First-principles data

1. DyMn2CP (Cmcm): PBE (remark: 4f levels left out) calculated band gap on the k-point mesh, which may exceed the true gap (0 if below 0.1 eV) 0.00 eV